| formula | case | method | remark | elastic stiffness constant C44 [GPa] | elastic stiffness constant C55 [GPa] | elastic stiffness constant C66 [GPa] |
|---|---|---|---|---|---|---|
| polar orthorhombic Hf₀.₅Zr₀.₅O₂ (space group 29) with a cation-site Ti fraction of 12.5% | stress-free, one quasi-random Hf14Zr14Ti4O64 cell, single domain, axis 1 the long one and 3 along the polarization as counted from fluorite | DFT-LDA | not checked against measurements | 86 | 89 | 132 |
| Ta,N-codoped polar orthorhombic ZrO₂ (Pca2₁) with Ta on 12.5% of cation sites and N on 6.25% of anion sites | stress-free, one quasi-random Zr28Ta4O60N4 cell, single domain, axis 1 the long one and 3 along the polarization as counted from fluorite | r2SCAN+rVV10 | not checked against measurements | 88 | 90 | 126 |
| polar orthorhombic HfO₂ (space group 29) with cation-site Mg at 6.25% and compensating O vacancies on 3.12% of the O sublattice | stress-free, one quasi-random Hf30Mg2O62 cell, single domain, axis 1 the long one and 3 along the polarization as counted from fluorite | GGA-PBEsol | not checked against measurements | 76 | 79 | 106 |
| polar orthorhombic HfO₂ (space group 29) with cation-site Y at 6.25% and compensating O vacancies on 1.56% of the O sublattice | (001) film at -2% biaxial strain, one quasi-random Hf30Y2O63 cell, single domain, axis 1 the long one and 3 along the polarization as counted from fluorite | r²SCAN | not checked against measurements | 94 | 93 | 138 |
| anion-doped polar o-HfO₂ with 3.12% of the anion sites occupied by N and 1.56% of the O sites vacant as charge compensation | (111) film at +2% biaxial strain, Hf32O61N2 cell, single domain, axis 1 the long one and 3 along the polarization as counted from fluorite | GGA-PBEsol | not checked against measurements | 80 | 68 | 107 |
| polar orthorhombic (Pca21) HfO2 with Sc on 12.5% of the cation sites and compensating vacancies on 3.12% of the O sites | (111) film at 0% biaxial strain, one quasi-random Hf28Sc4O62 cell, single domain, axis 1 the long one and 3 along the polarization as counted from fluorite | GGA-PBEsol | not checked against measurements | 75 | 73 | 107 |
| polar orthorhombic Hf₀.₅Zr₀.₅O₂ (space group 29) with cation-site Ca at 6.25% and compensating O vacancies on 3.12% of the O sublattice | (001) film at 0% biaxial strain, one quasi-random Hf15Zr15Ca2O62 cell, single domain, axis 1 the long one and 3 along the polarization as counted from fluorite | DFT-LDA | not checked against measurements | 82 | 79 | 110 |
| polar orthorhombic HfO₂ (space group 29) with cation-site Sr at 3.12% and compensating O vacancies on 1.56% of the O sublattice | (111) film at +2% biaxial strain, one quasi-random Hf31SrO63 cell, single domain, axis 1 the long one and 3 along the polarization as counted from fluorite | r²SCAN | not checked against measurements | 83 | 60 | 102 |
| polar orthorhombic (Pca21) HfO2 with Sr on 6.25% of the cation sites and compensating vacancies on 3.12% of the O sites, with the dopants filling adjacent cation planes in turn, normal to the polar phase's b axis | stress-free, Hf30Sr2O62 cell, single domain, axis 1 the long one and 3 along the polarization as counted from fluorite | DFT-LDA | not checked against measurements | 90 | 81 | 115 |
| polar HfO₂ (Pca2_1, No. 29) with 12.5% Y occupancy of the cation positions, the dopants grouped on adjoining sites and 3.12% of the O positions left empty to compensate | stress-free, Hf28Y4O62 cell, single domain, axis 1 the long one and 3 along the polarization as counted from fluorite | r²SCAN | not checked against measurements | 75 | 59 | 100 |
| polar orthorhombic (Pca21) Hf0.5Zr0.5O2 with Sn on 6.25% of the cation sites | (001) film at 0% biaxial strain, one quasi-random Hf15Zr15Sn2O64 cell, single domain, axis 1 the long one and 3 along the polarization as counted from fluorite | DFT-LDA | not checked against measurements | 91 | 92 | 134 |
| ZrO₂ in the polar orthorhombic Pca2_1 phase | (011) film at -3% biaxial strain, single domain, axis 1 the long one and 3 along the polarization as counted from fluorite | GGA-PBEsol | not checked against measurements | 77 | 94 | 135 |
| polar orthorhombic (Pca21) HfO2 with Al on 6.25% of the cation sites and Nb on 6.25% of the cation sites | (001) film at -2% biaxial strain, one quasi-random Hf28Al2Nb2O64 cell, single domain, axis 1 the long one and 3 along the polarization as counted from fluorite | r2SCAN+rVV10 | not checked against measurements | 98 | 101 | 137 |
| HfO₂ in the polar orthorhombic Pca2_1 phase | (001) film at -2% biaxial strain, single domain, axis 1 the long one and 3 along the polarization as counted from fluorite | DFT-LDA | not checked against measurements | 100 | 113 | 162 |
| polar orthorhombic Hf₀.₅Zr₀.₅O₂ whose cation sites are 3.12% Al and 3.12% Sc, with 1.56% of the O sites vacant to compensate | stress-free, one quasi-random Hf15Zr15AlScO63 cell, single domain, axis 1 the long one and 3 along the polarization as counted from fluorite | r2SCAN+rVV10 | not checked against measurements | 84 | 79 | 117 |
| polar orthorhombic HfO₂ (space group 29) with a cation-site Sn fraction of 3.12% | stress-free, one quasi-random Hf31SnO64 cell, single domain, axis 1 the long one and 3 along the polarization as counted from fluorite | r²SCAN | not checked against measurements | 97 | 90 | 135 |
| Pca2₁ ZrO₂ with Ce on 6.25% of cation sites, the dopants filling neighbouring cation planes one after another along b | stress-free, Zr30Ce2O64 cell, single domain, axis 1 the long one and 3 along the polarization as counted from fluorite | r2SCAN+rVV10 | not checked against measurements | 85 | 85 | 120 |
| polar orthorhombic Hf₀.₅Zr₀.₅O₂ (space group 29) with a cation-site Ce fraction of 12.5% | (111) film at +2% biaxial strain, one quasi-random Hf14Zr14Ce4O64 cell, single domain, axis 1 the long one and 3 along the polarization as counted from fluorite | r2SCAN+rVV10 | not checked against measurements | 79 | 64 | 99 |
| polar orthorhombic Hf₀.₅Zr₀.₅O₂ (space group 29) with cation-site Al at 6.25% and compensating O vacancies on 1.56% of the O sublattice | (001) film at 0% biaxial strain, one quasi-random Hf15Zr15Al2O63 cell, single domain, axis 1 the long one and 3 along the polarization as counted from fluorite | r²SCAN | not checked against measurements | 72 | 56 | 96 |
| polar orthorhombic HfO₂ whose cation sites are 6.25% Al and 3.12% Ce, with 1.56% of the O sites vacant to compensate | stress-free, one quasi-random Hf29Al2CeO63 cell, single domain, axis 1 the long one and 3 along the polarization as counted from fluorite | r2SCAN+rVV10 | not checked against measurements | 88 | 74 | 118 |
| polar orthorhombic ZrO₂ whose cation sites are 12.5% La and 6.25% Ge, with 3.12% of the O sites vacant to compensate | stress-free, one quasi-random Zr26La4Ge2O62 cell, single domain, axis 1 the long one and 3 along the polarization as counted from fluorite | HSE | not checked against measurements; the polar phase is strongly distorted; a more distorted form of the stress-free polar phase is lower | 60 | 46 | 72 |
| Pca2₁ HfO₂ with Gd on 6.25% and Nb on 6.25% of the cation sites | stress-free, one quasi-random Hf28Gd2Nb2O64 cell, single domain, axis 1 the long one and 3 along the polarization as counted from fluorite | DFT-LDA | not checked against measurements | 92 | 96 | 137 |
| polar orthorhombic HfO₂ (space group 29) with cation-site Ni at 3.12% and compensating O vacancies on 1.56% of the O sublattice | stress-free, one quasi-random Hf31NiO63 cell, single domain, axis 1 the long one and 3 along the polarization as counted from fluorite | GGA-PBEsol | not checked against measurements | 85 | 84 | 121 |
| polar orthorhombic ZrO₂ (space group 29) with cation-site Nd at 6.25% and compensating O vacancies on 1.56% of the O sublattice | stress-free, one quasi-random Zr30Nd2O63 cell, single domain, axis 1 the long one and 3 along the polarization as counted from fluorite | HSE | not checked against measurements | 83 | 69 | 104 |
| polar orthorhombic ZrO₂ (space group 29) with cation-site Mg at 3.12% and compensating O vacancies on 1.56% of the O sublattice | stress-free, one quasi-random Zr31MgO63 cell, single domain, axis 1 the long one and 3 along the polarization as counted from fluorite | r²SCAN | not checked against measurements | 80 | 74 | 110 |
| polar orthorhombic Hf₀.₅Zr₀.₅O₂ (space group 29) with cation-site Be at 3.12% and compensating O vacancies on 1.56% of the O sublattice | (111) film at +2% biaxial strain, one quasi-random Zr16Hf15BeO63 cell, single domain, axis 1 the long one and 3 along the polarization as counted from fluorite | GGA-PBEsol | not checked against measurements | 71 | 52 | 89 |
| polar orthorhombic (Pca21) HfO2 with Sc on 6.25% of the cation sites and compensating vacancies on 1.56% of the O sites | (111) film at -3% biaxial strain, one quasi-random Hf30Sc2O63 cell, single domain, axis 1 the long one and 3 along the polarization as counted from fluorite | r2SCAN+rVV10 | not checked against measurements | 94 | 101 | 140 |
| Ge-doped, O-deficient polar orthorhombic Pca2_1 ZrO₂ with Ge on 3.12% of cation sites and uncompensated vacancies on 3.12% of O sites | stress-free, one quasi-random Zr31GeO62 cell, single domain, axis 1 the long one and 3 along the polarization as counted from fluorite | HSE | not checked against measurements | 83 | 76 | 107 |
| polar orthorhombic HfO₂ (space group 29) with cation-site Gd at 12.5% and compensating O vacancies on 3.12% of the O sublattice | (111) film at -2% biaxial strain, one quasi-random Hf28Gd4O62 cell, single domain, axis 1 the long one and 3 along the polarization as counted from fluorite | r2SCAN+rVV10 | not checked against measurements | 84 | 79 | 110 |
| Pca2₁ ZrO₂ with Y on 6.25% and Ta on 6.25% of the cation sites | (001) film at -2% biaxial strain, one quasi-random Zr28Y2Ta2O64 cell, single domain, axis 1 the long one and 3 along the polarization as counted from fluorite | GGA-PBEsol | not checked against measurements | 83 | 93 | 136 |
| Pca2₁ Hf₀.₅Zr₀.₅O₂ with La on 6.25% and P on 6.25% of the cation sites | stress-free, one quasi-random Hf14Zr14La2P2O64 cell, single domain, axis 1 the long one and 3 along the polarization as counted from fluorite | DFT-LDA | not checked against measurements; the polar phase is strongly distorted; a more distorted form of the stress-free polar phase is lower | 67 | 32 | 69 |
| polar orthorhombic Hf₀.₅Zr₀.₅O₂ (space group 29) with a cation-site Si fraction of 6.25% | (111) film at -2% biaxial strain, one quasi-random Hf15Zr15Si2O64 cell, single domain, axis 1 the long one and 3 along the polarization as counted from fluorite | DFT-LDA | not checked against measurements | 80 | 48 | 108 |